Computed values

K2MgSc2S5 (P3m1) was studied in r2SCAN+rVV10, where its density equals 2.58 g/cm³ and its cohesive energy equals 4.71 eV/atom. KNa2Ni3O6 (C2/m) was studied in r2SCAN+U, where its density equals 4.73 g/cm³ and its energy above competing phases equals 17 meV/atom. Na2IrP (P4/nmm) was studied in DFT-r2SCAN, where its density equals 4.78 g/cm³, its energy above competing phases equals 20 meV/atom, its cohesive energy equals 3.60 eV/atom and its states at Fermi level equals 0.38 per eV per atom. PrCuO2 (R-3m) was studied in DFT-r2SCAN, where its density equals 5.57 g/cm³ and its energy above competing phases equals 36 meV/atom. BaFe2O4 (P21) was studied in r2SCAN+U, where its density equals 4.57 g/cm³ and its energy above competing phases equals 12 meV/atom. In the lab, BaFe2O4 (hexagonal, P63/mmc) shows a density of 4.78 g/cm³ (298 K, X-ray). Within BEEF-vdW, PdCd (P4/mmm) is found to have a density of 10.10 g/cm³ and a states at Fermi level of 0.29 per eV per atom. Within r2SCAN+rVV10, MnCu3As (P4/nmm) is found to have a density of 8.06 g/cm³, a cohesive energy of 3.93 eV/atom and a states at Fermi level of 0.279 per eV per atom. Within DFT-r2SCAN, CsTaF6 (R-3) is found to have a density of 4.88 g/cm³, an energy above competing phases of -65 meV/atom and a cohesive energy of 5.25 eV/atom. Within DFT-r2SCAN, Sr2LuTaO6 (C2/m) is found to have a density of 7.52 g/cm³, an energy above competing phases of 6 meV/atom and a cohesive energy of 6.74 eV/atom. Cs2CeI4Cl2 (I4/mmm) was studied in DFT-r2SCAN, where its density equals 4.09 g/cm³, its energy above competing phases equals 31 meV/atom and its cohesive energy equals 3.28 eV/atom. RbMo2Br7 (C2) was studied in r2SCAN+rVV10, where its density equals 4.69 g/cm³ and its cohesive energy equals 3.31 eV/atom. Within PBE+U, MnWO4 (I41md) is found to have a density of 6.93 g/cm³. Measurements on MnWO4 (huebnerite, P2/c) find a density of 7.15 g/cm³. K3CoO2 (P42/mnm) was studied in DFT-PBE, where its density equals 2.58 g/cm³, its energy above competing phases equals 16 meV/atom and its cohesive energy equals 3.36 eV/atom. K2Pd3Se4 (Fddd) was studied in r2SCAN+rVV10, where its density equals 5.30 g/cm³, its energy above competing phases equals -35 meV/atom and its cohesive energy equals 3.67 eV/atom. NaEuW2O6 (Fm-3m) was studied in DFT-r2SCAN, where its density equals 8.75 g/cm³, its energy above competing phases equals 101 meV/atom, its cohesive energy equals 6.06 eV/atom and its states at Fermi level equals 0.27 per eV per atom. Within DFT-r2SCAN, SiO2 (Cc) is found to have a density of 2.22 g/cm³, an energy above competing phases of 8 meV/atom and a cohesive energy of 6.46 eV/atom. In the lab, it shows a density of 2.3 g/cm³ (tridymite). In the lab, SiO2 (phase not stated) shows a cohesive energy of 6.41 eV per atom. Co3InSnS2 (R-3m) was studied in DFT-r2SCAN, where its density equals 7.32 g/cm³ and its cohesive energy equals 4.01 eV/atom. GdBi2O4F (P4/mmm) was studied in DFT-r2SCAN, where its density equals 8.69 g/cm³ and its cohesive energy equals 4.91 eV/atom. Within r2SCAN+U, Co3(C2O4)(SeO3)2 (C2/m) is found to have a density of 4.12 g/cm³ and an energy above competing phases of 98 meV/atom. Within DFT-r2SCAN, MnPdGa4 (F222) is found to have a density of 8.06 g/cm³, an energy above competing phases of 75 meV/atom, a cohesive energy of 3.36 eV/atom and a states at Fermi level of 0.21 per eV per atom. LiZnGaSe3 (Cm) was studied in DFT-r2SCAN, where its density equals 4.54 g/cm³, its energy above competing phases equals 17 meV/atom and its cohesive energy equals 3.22 eV/atom. Within DFT-r2SCAN, LiBC2 (C2/m) is found to have a density of 2.08 g/cm³, a cohesive energy of 6.00 eV/atom and a states at Fermi level of 0.03 per eV per atom. Be3BN3 (P63/m) was studied in DFT-r2SCAN, where its density equals 2.35 g/cm³ and its cohesive energy equals 5.71 eV/atom. Th6PaRu3 (P63mc) was studied in DFT (LDA), where its density equals 12.93 g/cm³ and its states at Fermi level equals 1.13 per eV per atom. Na2Mg7C18Cl16 (P-3m1) was studied in r2SCAN+rVV10, where its density equals 2.25 g/cm³ and its cohesive energy equals 5.32 eV/atom. Within DFT-r2SCAN, LiMgBeH5 (P-1) is found to have a density of 1.01 g/cm³, an energy above competing phases of 9 meV/atom and a cohesive energy of 2.61 eV/atom. Ra2MgMoO6 (Fm-3m) was studied in r2SCAN+rVV10, where its density equals 8.07 g/cm³, its energy above competing phases equals -45 meV/atom and its cohesive energy equals 5.69 eV/atom. Within PBE+U, CsVO2 (Pnma) is found to have a density of 4.49 g/cm³. delafossite AgLuO2 (R-3m) was studied in DFT-r2SCAN, where its density equals 8.31 g/cm³ and its energy above competing phases equals -4 meV/atom. Within DFT-PBE, Li2AlSi (F-43m) is found to have a density of 1.89 g/cm³, an energy above competing phases of 161 meV/atom, a cohesive energy of 2.87 eV/atom and a states at Fermi level of 0.59 per eV per atom. Within DFT-r2SCAN, LaNi2Ge2 (I4/mmm) is found to have a density of 7.70 g/cm³, an energy above competing phases of -25 meV/atom, a cohesive energy of 4.90 eV/atom and a states at Fermi level of 0.79 per eV per atom. Within r2SCAN+rVV10, LuCuSe2 (P21/c) is found to have a density of 8.22 g/cm³, an energy above competing phases of 39 meV/atom and a cohesive energy of 4.86 eV/atom. Experiment gives LuCuSe2 (trigonal, P-3) a density of 7.35 g/cm³ (X-ray).